r²SCAN predicts that MnAlP (Pnma, #62) has a CIE L* of 78, a CIE 1976 a* coordinate of 0.00, a yellowness (b*) of 2 and a chroma C* of 2. r2SCAN+rVV10 predicts that CsIn2NpI6 (R3, #146) has a calculated VBM–CBM gap of 1.59 eV.